am-HfO2 with a surface F concentration of 6.7 at./nm², C atom (bonded to 3 H and O) of intact adsorbed MeOH, coverage = 0.84/nm2 by r2SCAN on r2SCAN+rVV10 geometries (remark: one small patch, and a learned potential made the glass; the surface is metastable, as it has a lower form; a bond of the surface opens) → Bader charge of C (ground state) 0.43 e, Bader charge of C (with the core hole, counting its charge) -0.56 e, adsorbate's gain of Bader electrons with the core hole (which overstates the charge transfer) 0.11
bare Mo(110), C atom (bonded to 3 H and Si; one of 3 alike) of intact adsorbed SiMe3F, coverage 0.89 per nm² by r2SCAN on r2SCAN+rVV10 geometries (remark: at best metastable, as a reacted form is lower) → Bader charge of C (ground state) -0.78 e, range of the initial-state C 1s shifts over the like atoms (highest less lowest) 0.06 eV
TaN(100) (cubic, clean, distorted), C atom (bonded to 2 H, C and Al) of intact adsorbed AlEt3, coverage = 0.65/nm2 by r2SCAN on r2SCAN+rVV10 geometries (remark: the thin slab distorts; the surface is metastable, as it has a lower form; the hole is probably overscreened in this small cell) → Bader charge of C (with the core hole, counting its charge) -1.29 e, adsorbate's gain of Bader electrons with the core hole (which overstates the charge transfer) 0.33
bare TiN (100) substrate, C atom (in C6H14N; bonded to 3 H and C; one of 4 alike) of the adsorbed product of the step SiH3* → SiH2* + H* (earlier: SiH3(NiPr2) dissociates at its bond to NiPr2), coverage = 0.86/nm2 by r2SCAN on r2SCAN+rVV10 geometries (remark: the product may have lower forms; the hole is probably overscreened in this small cell) → Bader charge of C (with the core hole, counting its charge) -1.08 e, adsorbate's gain of Bader electrons with the core hole (which overstates the charge transfer) 0.47
bare NiSi(010), in the setting Pnma, whose b is the shortest axis, C atom (in C6H7; bonded to H and 2 C, and to Si of the surface) of reacted Pt(MeCp)Me3 (split into C2H6Pt (on Ni and Si), C6H7 (on Ni and Si) and CH3 (on Si)), coverage 0.89 per nm² by r2SCAN on r2SCAN+rVV10 geometries (remark: the thin slab distorts; the surface is metastable, as it has a lower form; other products may be lower) → Bader charge of C (ground state) -0.64 e, Bader charge of C (with the core hole, counting its charge) -1.37 e, adsorbate's gain of Bader electrons with the core hole (which overstates the charge transfer) 0.72
adsorbate-free Ru (0001) facet, C atom (bonded to H, O and 2 C; C-O 1.42 Å, C-C 1.52 Å) of intact adsorbed Hf(OiPr)4, coverage = 0.63/nm2 by r2SCAN on r2SCAN+rVV10 geometries → Bader charge of C (ground state) 0.60 e
α-cristobalite SiO2(101) with 4.9 OCH3 per nm², surface C atom (bonded to 3 H, and to C of the adsorbate; 1.7 Å above the adsorbate-free surface's top heavy atom) beside reacted GaMe3 (split into C2H6Ga (on O) and C2H6 (with CH3 from the slab, with no bond to the surface)), coverage 0.61 per nm² by r2SCAN on r2SCAN+rVV10 geometries (remark: other products may be lower) → Bader charge of C (ground state) 0.01 e, Bader charge of C (with the core hole, counting its charge) -1.08 e
bare TiO2 anatase (101) surface, C atom (bonded to O and 2 C; one of 2 alike) of intact adsorbed acetylacetone (enol), coverage = 0.86/nm2 by r2SCAN on r2SCAN+rVV10 geometries (remark: less sure, as electrons probably drifted into a level that the hole pulls down) → Bader charge of C (with the core hole, counting its charge) -0.31 e, adsorbate's gain of Bader electrons with the core hole (which overstates the charge transfer) 0.17